First-principles data

Fe3Cr4Nb3O20 (Cmmm, orthorhombic) (element: Li) was studied in r²SCAN+U, where its average Li intercalation voltage equals 3.11 V and its gravimetric capacity when filled with Li equals 107 mAh/g.